DFT results

* In3AlAs4 [P-43m], Ti on In's site, an ordered alloy: r2SCAN+rVV10 unpaired electrons (charge +1) 0.0, unpaired electrons (charge 0) 1, local moment on the Ti atom (charge 0, in its PAW sphere) 0.90 μB
* non-crystalline In2O3, In atom (bonded to 5 O; 3.29 Å from the defect) at interstitial H (charge -1; as a hydroxyl; nearest metals In at 2.6 Å, In at 2.7 Å, In at 2.7 Å, In at 3.2 Å and In at 3.2 Å): r²SCAN (remark: such values missed their lab check, which had only other elements; a learned potential made the glass; it may ionize in a larger cell; metals trap two of the electrons, and in HSE06 such forms are almost never as stable as charge +1; includes a lasting rearrangement of the glass) quadrupole coupling C_Q of ¹¹⁵In 303 MHz, field-gradient asymmetry η 0.33
* a 4-atom Al cluster on Al(111), lowest form found, unreacted with the surface: RPBE (remark: the same calculation in r2SCAN+rVV10 missed its lab check) binding energy per atom against isolated adatoms (positive if bound) 0.37 eV, energy to detach one atom as an isolated adatom 0.54 eV, energy per atom relative to the bulk metal 0.34 eV, binding energy per atom against free atoms (positive if bound) 2.82 eV, energy to split into adsorbed clusters of 2 and 2 atoms 0.78 eV
* SiH(NMe2)3 adsorbed on a free sheet of graphene, coverage 0.77 per nm², intact: r2SCAN+rVV10 deformation energy of the surface 0.00 eV, deformation energy of the adsorbate 0.01 eV, interaction energy of the deformed adsorbate and surface -0.57 eV, nonlocal dispersion term of the adsorption energy -0.41 eV
* initially clean monoclinic HfO2(-111) with 3.1 O per nm² each replaced by 2 Br, surface area of 1.31 nm² per cell: r2SCAN+rVV10 (remark: from a provisional projection) mean Br-Hf ICOHP (added Br bonded to 2 Hf) -2.92 eV, mean Br-Hf bond order ICOBI (added Br bonded to 2 Hf) 0.50
* bare TiN(100), F atom (bonded to Ti of the surface; one of 3 alike) of reacted NF3 (split into N (on N and Ti) and 3 × F (on Ti)), coverage 0.86 per nm²: PBEsol ΔSCF on r2SCAN+rVV10 geometries (remark: its lab check passed, but had no case like this; other products may be lower) core-level F 1s binding energy (from the Fermi level, calibrated to one measured line) 683.91 eV
* one chlorine atom incorporated on the silicon sublattice of NiSi at 4.9 Å below the Ni/Si-terminated (111) face, indexed with b < a < c: rev-vdW-DF2 height of Cl above the clean surface's top atoms -4.96 Å, displacement of Cl from the lattice site 0.15 Å, distance from Cl to the nearest Ni 2.26 Å, Bader charge of Cl -0.51 e, largest displacement of a host atom 0.16 Å
* uncovered (0001) face of cobalt, surface Co atom (bonded to 9 Co, and to 3 C of the adsorbate; 0.3 Å above the adsorbate-free surface's top heavy atom) beside intact adsorbed hexafluorobutadiene, surface coverage 1.19 nm⁻²: r2SCAN+rVV10 shortest bond length Co-Co 2.47 Å, longest bond length Co-Co 2.60 Å, shortest bond length Co-C (to the adsorbate) 1.97 Å, longest bond length Co-C (to the adsorbate) 2.30 Å
* a-SiO2 (4.1 OH/nm²), trimethylindium adsorbed, A = 1.45 nm² per cell: transition-state theory on optB88-vdW//r2SCAN+rVV10 (remark: not checked against measurements; one patch of a glass that a learned potential made; the slab has a lower form) Arrhenius activation energy of molecular desorption (250 °C) 0.70 eV, log10 of the rate constant of molecular desorption in s⁻¹ (150 °C) 9.6, log10 of the rate constant of molecular desorption in s⁻¹ (250 °C) 11.2, log10 of the rate constant of molecular desorption in s⁻¹ (350 °C) 12.3, log10 of the rate constant of molecular desorption in s⁻¹ (450 °C) 13.0
* a-Al2O3 with F coverage of 7.2 nm⁻², Al atom (bonded to 2 C and Cl, and to F of the surface) of intact adsorbed AlMe2Cl, surface coverage 0.90 nm⁻²: HSE06 ΔSCF on r2SCAN+rVV10 geometries (remark: not checked against measurements; one small patch, and a learned potential made the glass; the surface is metastable, as it has a lower form; a bond of the surface opens) core-level Al 2p3/2 binding-energy shift (relative to Al bonded to 2 C and Cl in gaseous AlMe2Cl) -0.37 eV
* gas-phase reaction GeH3(NiPr2) → GeH3(NHiPr) + propene: r2SCAN-D4//PBE0-D3(BJ) (remark: not checked against measurements) reaction enthalpy at 298 K 60.8 kJ/mol
* layered Ruddlesden-Popper perovskite Ca2TiO4, (001) film at -2% biaxial strain, space group Pbca, the ideal Ruddlesden-Popper cell's axes a ≤ b, single domain at 0 K and fixed strain: PBEsol (remark: the same calculation in r2SCAN+rVV10 missed its lab check) mean static permittivity 52.1, static permittivity normal to the film 20.0, static permittivity along a 68.2, static permittivity along b 68.2, static permittivity along c 20.0
* Ru(0001), with a quarter layer of O in hcp hollows (2×2), C atom (bonded to 3 H and N; one of 3 alike) of intact adsorbed AlH3(NMe3), coverage 0.99 per nm²: r2SCAN+rVV10 (remark: at best metastable, as a reacted form is lower) shortest bond length C-H 1.09 Å, longest bond length C-H 1.10 Å, bond length C-N 1.47 Å, height above the adsorbate-free surface's top heavy atom 2.9 Å
* non-crystalline In–Ga–Zn oxide with [In]:[Ga]:[Zn] = 3:1:1, Ga atom (bonded to 4 O; 3.80 Å from the defect) at interstitial H (charge +1; as a hydroxyl; nearest metals In at 2.6 Å, In at 2.6 Å, In at 2.8 Å, In at 2.9 Å and In at 3.1 Å): r²SCAN (remark: not checked against measurements; a learned potential made the glass; without the cell's charged background, about 0.2 eV higher per unit of positive charge; with the core hole its sign may differ) initial-state Ga 1s binding-energy shift (relative to its element's mean in the defect-free film) -0.22 eV, initial-state Ga 1s binding-energy shift (relative to the same atom without the defect) 0.01 eV
* oxygen vacancy close to the Si(001)–SiO2 interface in structural model 2, 1.4 Å into the Si from interface 1, total charge 0, reaction: Si-Si + H2 → Si-H + H-Si: HSE06 + transition-state theory with a kT/h prefactor (remark: one path at one site in one model; may include a change elsewhere in the stack; not checked against measurements) log10 of the zero-point-corrected reverse rate per second (at 125 °C) -9.9, log10 of the zero-point-corrected reverse rate per second (at 400 °C) -0.3
* gas-phase dissociative ionization e⁻ + W(CO)4(CNMe) → W(CO)4⁺ + CNMe + 2 e⁻, CNMe: methyl isocyanide: PBE0-D3(BJ)//ωB97X-D3(BJ) (remark: not checked against measurements) thermochemical threshold energy at 0 K 10.47 eV